Simulation summary

Fe2CrAl (space group P4mm, tetragonal) by DFT (r2SCAN) → L* (CIELAB colour) 80, CIELAB a* 1, CIELAB b* (+ yellow, − blue) 4, CIELAB chroma C* 4
Y2PdAuGa4 (space group Amm2) by DFT (r2SCAN) → L* (CIELAB colour) 78, CIELAB a* 0.00, CIELAB b* (+ yellow, − blue) 2, CIELAB chroma C* 2
SrPd2GaGe (space group P4/nmm) by DFT (r2SCAN) → L* (CIELAB colour) 86, CIELAB a* -6, CIELAB b* (+ yellow, − blue) 16, CIELAB chroma C* 17
AgTi3S6 (space group R-3, rhombohedral) by DFT (r2SCAN) → L* (CIELAB colour) 65, CIELAB a* -5, CIELAB b* (+ yellow, − blue) 10, CIELAB chroma C* 11
HfMo5 (space group Cmmm, orthorhombic) by DFT (r2SCAN) → L* (CIELAB colour) 82, CIELAB a* -1, CIELAB b* (+ yellow, − blue) 2, CIELAB chroma C* 2
YMg4In2 (space group P42/mnm) by DFT (r2SCAN) → L* (CIELAB colour) 84, CIELAB a* 0.00, CIELAB b* (+ yellow, − blue) 2, CIELAB chroma C* 2
La2RhCu3Sn4 (space group P-4m2, tetragonal) by DFT (r2SCAN) → L* (CIELAB colour) 78, CIELAB a* -1, CIELAB b* (+ yellow, − blue) 9, CIELAB chroma C* 9
Sc4SnBiN2 (space group P-6m2, hexagonal) by DFT (r2SCAN) → L* (CIELAB colour) 78, CIELAB a* -1, CIELAB b* (+ yellow, − blue) 7, CIELAB chroma C* 7
Mg8Ir2Pt (space group Immm, orthorhombic) by DFT (r2SCAN) → L* (CIELAB colour) 82, CIELAB a* 1, CIELAB b* (+ yellow, − blue) 5, CIELAB chroma C* 5
Ca2AgAu3Ga4 (space group P-4m2, tetragonal) by DFT (r2SCAN) → L* (CIELAB colour) 88, CIELAB a* -4, CIELAB b* (+ yellow, − blue) 6, CIELAB chroma C* 7
Zr2Bi (space group C2/m, monoclinic) by DFT (r2SCAN) → L* (CIELAB colour) 77, CIELAB a* 1, CIELAB b* (+ yellow, − blue) -1, CIELAB chroma C* 1
Fe4Pt5 (space group I4/mmm, tetragonal) by DFT (r2SCAN) → L* (CIELAB colour) 84, CIELAB a* 1, CIELAB b* (+ yellow, − blue) 1, CIELAB chroma C* 2